| formula | space group | theory | result |
|---|---|---|---|
| B2 TiRu | Pm-3m | r2SCAN meta-GGA | C<sub>44</sub> 92.99 GPa; free-carrier plasma energy averaged over all directions 4.695 eV; orientationally averaged ρλ figure of merit 16.66 10⁻¹⁶ Ω m²; ν<sub>H</sub> 0.280; longitudinal wave speed c<sub>L</sub> in a polycrystal 6.725 km s⁻¹; transverse acoustic velocity v<sub>T</sub> in polycrystalline form 3.720 km s⁻¹ |
| zinc-blende SiGe | - | GGA-PBEsol | C<sub>44</sub> 69.68 GPa; ν<sub>H</sub> 0.214; hardness (Vickers, empirical estimate) 8.656 GPa; longitudinal wave speed c<sub>L</sub> in a polycrystal 6.324 km s⁻¹; transverse acoustic velocity v<sub>T</sub> in polycrystalline form 3.815 km s⁻¹; θ<sub>D</sub> from elastic constants 453.5 K |